## gaseous SF4Cl, name: chlorotetrafluorosulfur
G0W0@ωB97X-D3(BJ)//ωB97X-D3(BJ) results
remark: not checked against measurements
binding energy of occupied level 7 (counted from the highest, with levels of like energy grouped): 16.1 eV
binding energy of occupied level 8 (counted from the highest, with levels of like energy grouped): 16.5 eV
binding energy of occupied level 9 (counted from the highest, with levels of like energy grouped): 17.0 eV
binding energy of occupied level 10 (counted from the highest, with levels of like energy grouped): 18.1 eV
binding energy of occupied level 11 (counted from the highest, with levels of like energy grouped): 18.6 eV
binding energy of occupied level 12 (counted from the highest, with levels of like energy grouped): 20.5 eV

## gaseous IrCl(CO), name: carbonylchloroiridium
G0W0@ωB97X-D3(BJ)//ωB97X-D3(BJ) results
remark: not checked against measurements
binding energy of occupied level 7 (counted from the highest, with levels of like energy grouped): 12.0 eV
binding energy of occupied level 8 (counted from the highest, with levels of like energy grouped): 12.1 eV
binding energy of occupied level 9 (counted from the highest, with levels of like energy grouped): 12.2 eV
binding energy of occupied level 10 (counted from the highest, with levels of like energy grouped): 12.4 eV
binding energy of occupied level 11 (counted from the highest, with levels of like energy grouped): 16.6 eV
binding energy of occupied level 12 (counted from the highest, with levels of like energy grouped): 17.2 eV

## gaseous CuCl(PF3), name: chloro(trifluorophosphine)copper
G0W0@ωB97X-D3(BJ)//ωB97X-D3(BJ) results
remark: not checked against measurements
binding energy of occupied level 7 (counted from the highest, with levels of like energy grouped): 17.3 eV
binding energy of occupied level 8 (counted from the highest, with levels of like energy grouped): 17.8 eV
binding energy of occupied level 9 (counted from the highest, with levels of like energy grouped): 18.9 eV
binding energy of occupied level 10 (counted from the highest, with levels of like energy grouped): 20.2 eV
binding energy of occupied level 11 (counted from the highest, with levels of like energy grouped): 21.0 eV
binding energy of occupied level 12 (counted from the highest, with levels of like energy grouped): 23.3 eV

## gaseous GeMe2F2, name: difluorodimethylgermane
G0W0@ωB97X-D3(BJ)//ωB97X-D3(BJ) results
binding energy of occupied level 7 (counted from the highest, with levels of like energy grouped): 15.1 eV
binding energy of occupied level 8 (counted from the highest, with levels of like energy grouped): 15.5 eV
binding energy of occupied level 9 (counted from the highest, with levels of like energy grouped): 15.5 eV
binding energy of occupied level 10 (counted from the highest, with levels of like energy grouped): 16.1 eV
binding energy of occupied level 11 (counted from the highest, with levels of like energy grouped): 18.4 eV

## gaseous La(NH2)(OEt)2, name: amidodiethoxolanthanum
G0W0@ωB97X-D3(BJ)//ωB97X-D3(BJ) results
remark: not checked against measurements
binding energy of occupied level 7 (counted from the highest, with levels of like energy grouped): 13.5 eV
binding energy of occupied level 8 (counted from the highest, with levels of like energy grouped): 14.6 eV
binding energy of occupied level 9 (counted from the highest, with levels of like energy grouped): 14.8 eV
binding energy of occupied level 10 (counted from the highest, with levels of like energy grouped): 15.0 eV
binding energy of occupied level 11 (counted from the highest, with levels of like energy grouped): 15.5 eV
binding energy of occupied level 12 (counted from the highest, with levels of like energy grouped): 19.4 eV

## gaseous TaF4(SMe), name: tetrafluoro(methanethiolato)tantalum
G0W0@ωB97X-D3(BJ)//ωB97X-D3(BJ) results
remark: not checked against measurements
binding energy of occupied level 7 (counted from the highest, with levels of like energy grouped): 15.5 eV
binding energy of occupied level 8 (counted from the highest, with levels of like energy grouped): 15.6 eV
binding energy of occupied level 9 (counted from the highest, with levels of like energy grouped): 15.8 eV
binding energy of occupied level 10 (counted from the highest, with levels of like energy grouped): 16.0 eV
binding energy of occupied level 11 (counted from the highest, with levels of like energy grouped): 16.1 eV
binding energy of occupied level 12 (counted from the highest, with levels of like energy grouped): 16.7 eV

## gaseous SiH3(NEt2), name: (diethylamino)silane
G0W0@ωB97X-D3(BJ)//ωB97X-D3(BJ) results
binding energy of occupied level 7 (counted from the highest, with levels of like energy grouped): 14.6 eV
binding energy of occupied level 8 (counted from the highest, with levels of like energy grouped): 14.6 eV
binding energy of occupied level 9 (counted from the highest, with levels of like energy grouped): 16.1 eV
binding energy of occupied level 10 (counted from the highest, with levels of like energy grouped): 16.3 eV
binding energy of occupied level 11 (counted from the highest, with levels of like energy grouped): 17.9 eV
binding energy of occupied level 12 (counted from the highest, with levels of like energy grouped): 19.4 eV

## gaseous ScCl3(NCMe), name: (acetonitrile)trichloroscandium
G0W0@ωB97X-D3(BJ)//ωB97X-D3(BJ) results
remark: not checked against measurements
binding energy of occupied level 7 (counted from the highest, with levels of like energy grouped): 16.8 eV
binding energy of occupied level 8 (counted from the highest, with levels of like energy grouped): 17.8 eV
binding energy of occupied level 9 (counted from the highest, with levels of like energy grouped): 19.3 eV
binding energy of occupied level 10 (counted from the highest, with levels of like energy grouped): 23.5 eV
binding energy of occupied level 11 (counted from the highest, with levels of like energy grouped): 26.8 eV
binding energy of occupied level 12 (counted from the highest, with levels of like energy grouped): 30.9 eV

## gaseous ZrF4(NH3), name: amminetetrafluorozirconium
G0W0@ωB97X-D3(BJ)//ωB97X-D3(BJ) results
remark: not checked against measurements
binding energy of occupied level 7 (counted from the highest, with levels of like energy grouped): 29.7 eV
binding energy of occupied level 8 (counted from the highest, with levels of like energy grouped): 34.7 eV
binding energy of occupied level 9 (counted from the highest, with levels of like energy grouped): 35.8 eV
binding energy of occupied level 10 (counted from the highest, with levels of like energy grouped): 39.9 eV

## gaseous Ni(OH)(dmamp), name: (1-dimethylamino-2-methyl-2-propoxo)(hydroxo)nickel
G0W0@ωB97X-D3(BJ)//ωB97X-D3(BJ) results
remark: not checked against measurements
binding energy of occupied level 7 (counted from the highest, with levels of like energy grouped): 10.0 eV
binding energy of occupied level 8 (counted from the highest, with levels of like energy grouped): 10.2 eV
binding energy of occupied level 9 (counted from the highest, with levels of like energy grouped): 10.3 eV
binding energy of occupied level 10 (counted from the highest, with levels of like energy grouped): 10.5 eV
binding energy of occupied level 11 (counted from the highest, with levels of like energy grouped): 11.2 eV
binding energy of occupied level 12 (counted from the highest, with levels of like energy grouped): 11.7 eV

## gaseous BMe2(NMe2), name: (dimethylamino)dimethylborane
G0W0@ωB97X-D3(BJ)//ωB97X-D3(BJ) results
binding energy of occupied level 7 (counted from the highest, with levels of like energy grouped): 14.0 eV
binding energy of occupied level 8 (counted from the highest, with levels of like energy grouped): 14.0 eV
binding energy of occupied level 9 (counted from the highest, with levels of like energy grouped): 14.8 eV
binding energy of occupied level 10 (counted from the highest, with levels of like energy grouped): 15.5 eV
binding energy of occupied level 11 (counted from the highest, with levels of like energy grouped): 15.8 eV
binding energy of occupied level 12 (counted from the highest, with levels of like energy grouped): 17.0 eV

## gaseous Cu(vtms), name: (vinyltrimethylsilane)copper
G0W0@ωB97X-D3(BJ)//ωB97X-D3(BJ) results
remark: not checked against measurements
binding energy of occupied level 7 (counted from the highest, with levels of like energy grouped): 11.3 eV
binding energy of occupied level 8 (counted from the highest, with levels of like energy grouped): 11.8 eV
binding energy of occupied level 9 (counted from the highest, with levels of like energy grouped): 13.9 eV
binding energy of occupied level 10 (counted from the highest, with levels of like energy grouped): 14.1 eV
binding energy of occupied level 11 (counted from the highest, with levels of like energy grouped): 14.5 eV
binding energy of occupied level 12 (counted from the highest, with levels of like energy grouped): 14.9 eV

## gaseous Cu(acac)(py), name: (acetylacetonato)(pyridine)copper
G0W0@ωB97X-D3(BJ)//ωB97X-D3(BJ) results
remark: not checked against measurements
binding energy of occupied level 7 (counted from the highest, with levels of like energy grouped): 10.3 eV
binding energy of occupied level 8 (counted from the highest, with levels of like energy grouped): 11.3 eV
binding energy of occupied level 9 (counted from the highest, with levels of like energy grouped): 11.5 eV
binding energy of occupied level 10 (counted from the highest, with levels of like energy grouped): 12.1 eV
binding energy of occupied level 11 (counted from the highest, with levels of like energy grouped): 12.2 eV
binding energy of occupied level 12 (counted from the highest, with levels of like energy grouped): 12.9 eV

## gaseous InF(NH2), name: amidofluoroindium
G0W0@ωB97X-D3(BJ)//ωB97X-D3(BJ) results
remark: not checked against measurements
binding energy of occupied level 7 (counted from the highest, with levels of like energy grouped): 14.4 eV
binding energy of occupied level 8 (counted from the highest, with levels of like energy grouped): 14.9 eV
binding energy of occupied level 9 (counted from the highest, with levels of like energy grouped): 16.3 eV
binding energy of occupied level 10 (counted from the highest, with levels of like energy grouped): 24.7 eV
binding energy of occupied level 11 (counted from the highest, with levels of like energy grouped): 25.2 eV
binding energy of occupied level 12 (counted from the highest, with levels of like energy grouped): 26.6 eV

## gaseous CH2Cl, name: chloromethyl radical
G0W0@ωB97X-D3(BJ)//ωB97X-D3(BJ) results
remark: not checked against measurements
binding energy of occupied level 7 (counted from the highest, with levels of like energy grouped): 21.0 eV
binding energy of occupied level 8 (counted from the highest, with levels of like energy grouped): 22.0 eV
binding energy of occupied level 9 (counted from the highest, with levels of like energy grouped): 27.1 eV

## gaseous PtOBr2, name: dibromooxoplatinum
G0W0@ωB97X-D3(BJ)//ωB97X-D3(BJ) results
remark: not checked against measurements; a ground state's spin is unsure
binding energy of occupied level 7 (counted from the highest, with levels of like energy grouped): 11.3 eV
binding energy of occupied level 8 (counted from the highest, with levels of like energy grouped): 11.5 eV
binding energy of occupied level 9 (counted from the highest, with levels of like energy grouped): 11.6 eV
binding energy of occupied level 10 (counted from the highest, with levels of like energy grouped): 12.0 eV
binding energy of occupied level 11 (counted from the highest, with levels of like energy grouped): 12.0 eV
binding energy of occupied level 12 (counted from the highest, with levels of like energy grouped): 12.3 eV

## gaseous GeMe3(OtBu), name: (tert-butoxy)trimethylgermane
G0W0@ωB97X-D3(BJ)//ωB97X-D3(BJ) results
binding energy of occupied level 7 (counted from the highest, with levels of like energy grouped): 13.7 eV
binding energy of occupied level 8 (counted from the highest, with levels of like energy grouped): 14.0 eV
binding energy of occupied level 9 (counted from the highest, with levels of like energy grouped): 14.4 eV
binding energy of occupied level 10 (counted from the highest, with levels of like energy grouped): 15.1 eV
binding energy of occupied level 11 (counted from the highest, with levels of like energy grouped): 15.4 eV
binding energy of occupied level 12 (counted from the highest, with levels of like energy grouped): 16.5 eV

## gaseous GeMe3I, name: iodotrimethylgermane
G0W0@ωB97X-D3(BJ)//ωB97X-D3(BJ) results
remark: not checked against measurements
binding energy of occupied level 7 (counted from the highest, with levels of like energy grouped): 20.6 eV
binding energy of occupied level 8 (counted from the highest, with levels of like energy grouped): 22.4 eV
binding energy of occupied level 9 (counted from the highest, with levels of like energy grouped): 23.3 eV

## gaseous HfCl(NH2)3, name: triamidochlorohafnium
G0W0@ωB97X-D3(BJ)//ωB97X-D3(BJ) results
remark: not checked against measurements
binding energy of occupied level 7 (counted from the highest, with levels of like energy grouped): 16.2 eV
binding energy of occupied level 8 (counted from the highest, with levels of like energy grouped): 23.7 eV
binding energy of occupied level 9 (counted from the highest, with levels of like energy grouped): 25.8 eV

## gaseous V(OiPr), name: isopropoxovanadium
G0W0@ωB97X-D3(BJ)//ωB97X-D3(BJ) results
remark: not checked against measurements
binding energy of occupied level 7 (counted from the highest, with levels of like energy grouped): 13.3 eV
binding energy of occupied level 8 (counted from the highest, with levels of like energy grouped): 13.8 eV
binding energy of occupied level 9 (counted from the highest, with levels of like energy grouped): 14.6 eV
binding energy of occupied level 10 (counted from the highest, with levels of like energy grouped): 15.2 eV
binding energy of occupied level 11 (counted from the highest, with levels of like energy grouped): 15.9 eV
binding energy of occupied level 12 (counted from the highest, with levels of like energy grouped): 19.0 eV

## gaseous CuCp(CO), name: carbonyl(cyclopentadienyl)copper
G0W0@ωB97X-D3(BJ)//ωB97X-D3(BJ) results
remark: not checked against measurements
binding energy of occupied level 7 (counted from the highest, with levels of like energy grouped): 13.6 eV
binding energy of occupied level 8 (counted from the highest, with levels of like energy grouped): 16.3 eV
binding energy of occupied level 9 (counted from the highest, with levels of like energy grouped): 16.7 eV
binding energy of occupied level 10 (counted from the highest, with levels of like energy grouped): 17.3 eV
binding energy of occupied level 11 (counted from the highest, with levels of like energy grouped): 17.7 eV
binding energy of occupied level 12 (counted from the highest, with levels of like energy grouped): 19.7 eV

## gaseous ClOF, name: fluorooxochlorine
G0W0@ωB97X-D3(BJ)//ωB97X-D3(BJ) results
remark: not checked against measurements
binding energy of occupied level 7 (counted from the highest, with levels of like energy grouped): 25.4 eV
binding energy of occupied level 8 (counted from the highest, with levels of like energy grouped): 34.5 eV
binding energy of occupied level 9 (counted from the highest, with levels of like energy grouped): 38.3 eV

## gaseous Zr(NHMe)(NMe2)3, name: tris(dimethylamido)(methylamido)zirconium
G0W0@ωB97X-D3(BJ)//ωB97X-D3(BJ) results
remark: not checked against measurements
binding energy of occupied level 7 (counted from the highest, with levels of like energy grouped): 12.8 eV
binding energy of occupied level 8 (counted from the highest, with levels of like energy grouped): 13.6 eV
binding energy of occupied level 9 (counted from the highest, with levels of like energy grouped): 13.7 eV
binding energy of occupied level 10 (counted from the highest, with levels of like energy grouped): 14.4 eV
binding energy of occupied level 11 (counted from the highest, with levels of like energy grouped): 14.8 eV
binding energy of occupied level 12 (counted from the highest, with levels of like energy grouped): 15.1 eV

## gaseous ScBr, name: scandium monobromide
G0W0@ωB97X-D3(BJ)//ωB97X-D3(BJ) results
remark: not checked against measurements; a ground state's spin is unsure
binding energy of occupied level 7 (counted from the highest, with levels of like energy grouped): 39.0 eV